Computed values

We ran SevenNet-0 (machine-learned potential) on Mo2GaC MAX phase and found that its formation energy is -0.2 eV/atom.

When Ag1 Au5 Zn4 (#12) is calculated with DFT-LDA (remark: doubtful: it includes the strain energy of another functional's geometry), the formation energy is -0.2 eV/atom.

When As2 Mo1 Si2 Ta1 (#99) is calculated with r2SCAN meta-GGA, the formation energy is -0.4 eV/atom.

We ran optPBE-vdW on IrCuZnAl (I-4m2) and found that its formation energy is -0.4 eV/atom.

When Mg2 S1 Se4 Te1 Zn4 (#1) is calculated with r2SCAN meta-GGA, the formation energy is -1.0 eV/atom.

We ran optPBE-vdW on Rb2InGaS4 (P2/m) and found that its formation energy is -1.0 eV/atom.

When Cs2NaAsBr5Cl (I4mm) is calculated with GGA-PBEsol, the formation energy is -1.4 eV/atom.

We ran GGA-PBEsol on Bi1 K2 Se4 Y1 (#10) and found that its formation energy is -1.3 eV/atom.

We ran SevenNet-0 (machine-learned potential) on Al4 Ru2 Sc1 Ti5 (#107) and found that its formation energy is -0.6 eV/atom.

When Au1 Sb1 Sr2 (#123) is calculated with TPSS, the formation energy is -0.9 eV/atom.

We ran rev-vdW-DF2 on In2IClBr4 (P1) and found that its formation energy is -1.1 eV/atom.

We ran HSE06 hybrid DFT on ordered Ga0.25Al0.75As (#25) and found that its formation energy is -0.6 eV/atom.